{"compound": "rhombohedral Pb₃ZnSTe₃", "space_group": "R3m, rhombohedral", "method": "GGA-PBEsol", "remark": "without LO-TO splitting", "highest phonon wavenumber at q = 0 (without LO–TO splitting) [cm-1]": 208}
{"compound": "monoclinic C₂H₃AuClN", "space_group": "P2₁/m, monoclinic", "system": "under 1.5 GPa", "method": "SevenNet-l3i5+D3(BJ) (machine-learned potential)", "remark": "without LO-TO splitting", "highest phonon wavenumber at q = 0 (without LO–TO splitting) [cm-1]": 3012}
{"compound": "InAlZnO4", "space_group": "R3m", "method": "GGA-PBEsol", "remark": "without LO-TO splitting", "highest phonon wavenumber at q = 0 (without LO–TO splitting) [cm-1]": 675}
{"compound": "tetragonal SrHg₄Ge₃", "space_group": "P4/mmm, tetragonal", "method": "HSE", "remark": "without LO-TO splitting", "highest phonon wavenumber at q = 0 (without LO–TO splitting) [cm-1]": 221}
{"compound": "rhombohedral Ca₂Co₃Au", "space_group": "R3̄m, rhombohedral", "method": "r2SCAN+rVV10", "remark": "without LO-TO splitting", "highest phonon wavenumber at q = 0 (without LO–TO splitting) [cm-1]": 240}
{"compound": "monoclinic MoPb₃S₆Se₂", "space_group": "C2/m, monoclinic", "method": "PET-MAD-S 1.6 (machine-learned potential)", "remark": "without LO-TO splitting", "highest phonon wavenumber at q = 0 (without LO–TO splitting) [cm-1]": 334}
{"compound": "tetragonal NbAlN", "space_group": "P4/nmm, tetragonal", "method": "BEEF-vdW", "remark": "without LO-TO splitting", "highest phonon wavenumber at q = 0 (without LO–TO splitting) [cm-1]": 499}
{"compound": "RuZn7", "space_group": "Fm-3m", "method": "PET-OMat-S (machine-learned potential)", "remark": "without LO-TO splitting", "highest phonon wavenumber at q = 0 (without LO–TO splitting) [cm-1]": 219}